Calculated properties

crystal	system	functional	remark	net energy change of the relaxed slab plus any departed species at rest, relative to the pristine slab and the free projectile [eV]
pristine Si$_{0.5}$Ge$_{0.5}$(100) in the p(2×2) asymmetric-dimer configuration	one impact of a neutral 15 eV Ar atom, incident along the normal, aimed at a point 0.1 Å from the highest atom, which is Ge, on a line that passes 0.09 Å from Ge at the top and 1.84 Å from Ge 1.7 Å below the top, slab at 0 K	RPBE on r2SCAN geometries	not checked against measurements; the slab is thin for this impact; not converged with the k-mesh; one trajectory, not a mean	3.33
Si(100)-(2×1), with one Br on each dimer atom	one impact of a neutral 25 eV Ne atom, incident along the normal, aimed at a point 0.1 Å from the highest Si atom, on a line that passes 0.77 Å from Br 2.1 Å above the top and 0.10 Å from Si at the top, slab at 0 K	r2SCAN+rVV10 on r2SCAN geometries	not checked against measurements; one trajectory, not a mean	3.02
α-cristobalite SiO2(101) with 4.9 single silanols per nm²	one impact of a neutral 50 eV Ar atom, incident along the normal, aimed at a point 0.1 Å from the highest Si atom, on a line that passes 0.87 Å from O at the top and 1.68 Å from H 0.1 Å above the top, slab at 0 K	PBEsol on r2SCAN geometries	not checked against measurements; a longer run might end differently; one trajectory, not a mean	6.56